Q: What does r²SCAN+U shifted to the HSE06 gap give for Ba₂AlMoO₆ [C2/m, monoclinic]?
A: The calculated absorption edge offset above Eg is 0.22 eV, the direct absorption onset at α = 10 μm⁻¹ is 3.32 eV, the direct optical absorption coefficient α at λ = 589 nm is 0.098 per μm and the ideal solar cell efficiency for a 0.5 μm thick absorber with direct absorption only is 12.8 %.